Computed values

We ran r2SCAN meta-GGA on Re on Y's site in rhombohedral YOF (space group R-3m) (remark: this charge state isn't settled) and found that its Bader charge on Re for defect charge state q = +1 is 2.24 e.